Simulation summary

We ran DFT-HSE06 on O on N's site next to a vacancy of N in BN [F-43m] (charge +1, spin 1/2, about Cs symmetry, nucleus: B with 4 N at 1.55 to 1.57 Å, 2.61 Å from the atom with the most spin, mean of 2 alike) (remark: this charge is never the stable one) and found that its quadrupole coupling eQVzz/h of ¹¹B is -0.15 MHz, its net spin on the atom (in its Voronoi cell) is 0.004 electrons, its net s spin on the atom (in its PAW sphere) is 0.001 electrons and its net p spin on the atom (in its PAW sphere) is 0.001 electrons.